Computed values

[DFT (PBEsol)] Pt2CoIn in P4/mmm, tetragonal: longitudinal speed of sound in a polycrystal = 4.425 km/s, transverse speed of sound in a polycrystal = 2.192 km/s, elastic Debye temperature = 297.1 K
[DFT (PBEsol)] Hf3NbSn2 in Amm2 (remark: doubtful: it relaxed to a cell whose proportions differ from the given one's by over 8%): longitudinal speed of sound in a polycrystal = 4.088 km/s, transverse speed of sound in a polycrystal = 2.045 km/s, elastic Debye temperature = 249.7 K
[r2SCAN meta-GGA] rock-salt BaO: longitudinal speed of sound in a polycrystal = 4.585 km/s, transverse speed of sound in a polycrystal = 2.497 km/s, elastic Debye temperature = 299.3 K; vs observed: longitudinal speed of sound = 4.489 km/s (rock salt, 280 K, adiabatic, Hill average of single-crystal constants, ultrasonic pulse), transverse speed of sound = 2.476 km/s (rock salt, 296 K, adiabatic, Hill average of single-crystal constants, ultrasonic pulse), Debye temperature = 297 K (rock salt, 296 K, from elastic constants, Hill average of single-crystal constants)
[PET-OMAD-S+D3(BJ) (machine-learned potential)] InAl2GaSb4 in I-4: longitudinal speed of sound in a polycrystal = 4.126 km/s, transverse speed of sound in a polycrystal = 2.251 km/s, elastic Debye temperature = 242.7 K
[HSE06 hybrid DFT] Ca4Co2NiPtN4 in Fmmm, orthorhombic: longitudinal speed of sound in a polycrystal = 6.077 km/s, transverse speed of sound in a polycrystal = 3.341 km/s, elastic Debye temperature = 449.0 K
[DFT (PBEsol)] Mg2CdHgSe4 in I-4: longitudinal speed of sound in a polycrystal = 3.649 km/s, transverse speed of sound in a polycrystal = 1.688 km/s, elastic Debye temperature = 188.1 K
[DFT (PBEsol)] Li2AcBSeS3 in Cm, monoclinic: longitudinal speed of sound in a polycrystal = 4.799 km/s, transverse speed of sound in a polycrystal = 2.652 km/s, elastic Debye temperature = 329.6 K
[PET-OMAD-S (machine-learned potential)] Sr3PCl3 in Pm-3m, cubic: longitudinal speed of sound in a polycrystal = 4.561 km/s, transverse speed of sound in a polycrystal = 2.680 km/s, elastic Debye temperature = 284.1 K